Calculated properties

* PbSnSSe (#10), +0.8% biaxial strain in the (010) plane: DFT-HSE06 strain energy 1.567 meV atom⁻¹, mean in-plane stress (negative in compression) 1.050 GPa
* BeHg2S3 (#44): DFT-r2SCAN formation enthalpy -0.52 eV atom⁻¹
* copper aluminum ditelluride (CuAlTe2) (#160): PET-OMAD-S (machine-learned potential) atomic volume 27.1 Å3/atom
* HfSe (#194): DFT-r2SCAN D_calc 11.13 g/cm³, mean NN distance 2.727 Å, lattice parameter along the a axis 3.451 Å, c-axis lattice parameter 7.445 Å, minimum Hf–neighbor distance d_min 2.727 Å
* RbGaSbH (#156): r²SCAN+D3(BJ) (remark: doubtful) one-third of the trace of the high-frequency dielectric tensor 8.020, n_∞ (orientational average) 2.832
* MnCo2Al (Fm-3m), +2.4% biaxial strain in the (111) plane, other dimensions held: CHGNet 0.3.0 (machine-learned potential) (remark: without LO-TO splitting) highest phonon wavenumber at q = 0 (without LO–TO splitting) 284 cm-1
* BeAg2SnTe4 (#121), +1.5% shear strain between [100] and [001]: MS-B86bl density of states N(E) averaged over approximately E_F ± 0.2 eV 0.143 states/eV per atom
* CoSnCl6 (#148): DFT-HSE06 CBM effective mass 0.75 m_e
* Ge3As4 (#176): DFT-r2SCAN density of states N(E) averaged over approximately E_F ± 0.4 eV 0.215 states/eV per atom
* BeAu2I3Br (Cm): DFT-r2SCAN formation enthalpy -0.44 eV atom⁻¹
* AlB4Sb5 (R3m): DFT (LDA) formation enthalpy 0.37 eV atom⁻¹
* rock-salt CsBr (Fm-3m): DFT-r2SCAN atomic volume 49.0 Å3/atom
* A15 Cr3Ge, -3% biaxial strain in the (001) plane, other dimensions held: DFT-HSE06 density of states N(E) averaged over approximately E_F ± 0.2 eV 0.512 states/eV per atom, strain energy 47.05 meV atom⁻¹, mean in-plane stress (negative in compression) -23.42 GPa
* GeAl2ZrO6 (#164): DFT-r2SCAN formation enthalpy -2.70 eV atom⁻¹
* Sn3Ge4C (#156), +1% uniaxial strain along [0001]: HSE03 (remark: doubtful) density of states N(E) averaged over approximately E_F ± 0.2 eV 0.108 states/eV per atom
* Ta4Al2CN (#164): DFT-PBEsol density of states N(E) averaged over approximately E_F ± 0.2 eV 0.273 states/eV per atom, Voigt–Reuss–Hill shear modulus 124.6 GPa, polycrystalline Young's modulus (Hill) 313.1 GPa, elastic modulus C11 353.8 GPa, elastic modulus C12 142.7 GPa, elastic modulus C13 144.3 GPa
* Ag2InBS4 (#82), +2% biaxial strain in the (001) plane: WC atomic volume 19.8 Å3/atom
* InBSb2 (#115): DFT-r2SCAN formation enthalpy 0.28 eV atom⁻¹
* Pb3CdSe2Te2 (#166): rev-vdW-DF2 (remark: doubtful) CBM effective mass 0.18 m_e
* In5As2Sb3 (R3m): DFT-HSE06 density of states N(E) averaged over approximately E_F ± 0.2 eV 0.027 states/eV per atom
* ScPtAu (I4mm): TM computed band gap 0.00 eV
* Rb2H2SSe (#6): DFT-r2SCAN lowest ω_opt(Γ) (< 0 if imaginary) 32.08 cm-1, one-third of the trace of the high-frequency dielectric tensor 2.749, n_∞ (orientational average) 1.658
* CaB2ZrO6 (#167): DFT-r2SCAN CBM effective mass 2.09 m_e
* RbLiCdF6 (#149): HSE03 lowest ω_opt(Γ) (< 0 if imaginary) -234.9 cm-1